At the PBEsol level, the band of the O-H stretch of hydrogen-bonded OH bonded to Hf and Si (one mode per cell) at the reacting site before the step O-HfBr3* + H2O → O-HfBr2(OH)* + HBr (earlier: HfBr4 binds at O-H and loses Br as HBr) on α-cristobalite SiO2(101) with 4.9 single silanols per nm² (1.6 nm² cell) shows an average bond length for the stretching mode of 0.999 Å.